Measurements on WC (hexagonal, P-6m2) find a formation enthalpy of -38.1 kJ/mol (298 K, error above 10%). With HSE, we obtain for the tungsten carbide WC [Cmcm, #63] a formation energy of 0.4 eV per atom.

Calculations on NbNi5 intermetallic [Cmmm, #65] with r²SCAN+rVV10 yield a formation energy of -0.2 eV per atom.

With AM05, we obtain for GePb5C2 [P3m1] (remark: doubtful: it includes the strain energy of another functional's geometry) a formation energy of 0.8 eV per atom.

Calculations on Au2AgZn intermetallic [P4/mmm, #123] with LAK (remark: doubtful: it includes the strain energy of another functional's geometry) yield a formation energy of -0.1 eV per atom.

Calculations on Sn2Ge2STe3 [R3m, #160] with PET-OMat-S (machine-learned potential) yield a formation energy of -0.2 eV per atom.

With r²SCAN+SOC, we obtain for the barium hafnium arsenide BaHfAs2 [P63/mmc, #194] a formation energy of -1.3 eV per atom.

Calculations on Mo2SSe2Te [P3m1] with r²SCAN+rVV10 yield a formation energy of -0.5 eV per atom.

Calculations on CaYZn2Ga4 intermetallic [Amm2, #38] with PET-OMat-S (machine-learned potential) yield a formation energy of -0.4 eV per atom.

Calculations on PbCd5Se6 [C2/m] with LDA yield a formation energy of -0.5 eV per atom.

Calculations on CaCu intermetallic [R-3m, #166] with HSE (remark: doubtful: it includes the strain energy of another functional's geometry) yield a formation energy of -0.1 eV per atom.

With MACE-MPA-0 (machine-learned potential), we obtain for VIr5 intermetallic [P4/mmm, #123] a formation energy of -0.2 eV per atom.

With GGA-PBEsol, we obtain for Sc2Y intermetallic [I4/mmm, #139] a formation energy of 0.1 eV per atom.

Calculations on the thallium lead sulfide Tl2Pb2S3 [C2/m, #12] with LDA yield a formation energy of -0.5 eV per atom.

With optB88-vdW, we obtain for TaVMo2 intermetallic [Cmmm, #65] (remark: doubtful: it includes the strain energy of another functional's geometry) a formation energy of -0.1 eV per atom.

With LDA, we obtain for HfZr2S3Te3 [Cm] (remark: doubtful: it includes the strain energy of another functional's geometry) a formation energy of -1.2 eV per atom.

With r²SCAN, we obtain for Li2MgBrCl3 [Amm2] a formation energy of -2.0 eV per atom.

Calculations on MoP2 [Fd-3m] with r²SCAN yield a formation energy of 0.5 eV per atom.

With MACE-MPA-0 (machine-learned potential), we obtain for YCoZnAl2 [I4mm] (remark: doubtful: it relaxed to a cell whose proportions differ from the given one's by over 8%) a formation energy of -0.4 eV per atom.

Calculations on the magnesium lead tin selenide MgPb2SnSe4 [C2/m, #12] with r²SCAN yield a formation energy of -0.8 eV per atom.

Calculations on ZnHg2SSe2 [Cmc21, #36] with rev-vdW-DF2 (remark: doubtful: it includes the strain energy of another functional's geometry) yield a formation energy of -0.4 eV per atom.

With r²SCAN, we obtain for Sr3CaZn2N3Cl3 [Cm, #8] a formation energy of -1.3 eV per atom.

Calculations on AlB4N4P [R3m, #160] with PET-MAD-S 1.6 (machine-learned potential) yield a formation energy of -0.8 eV per atom.

Calculations on the cadmium mercury sulfide CdHgS2 [P3m1, #156] with GGA-PBEsol yield a formation energy of -0.4 eV per atom.

Calculations on W2IrRh intermetallic [I4/mmm, #139] with HSE (remark: doubtful: it includes the strain energy of another functional's geometry) yield a formation energy of -0.3 eV per atom.